Task: estimate the rSCAN result for ordered Ta0.5Nb0.5N in C2/m (ε_biax = +3% in the (001) plane, all other strains zero).
Answer: N(E) within ~0.2 eV of EF 0.172 states/eV per atom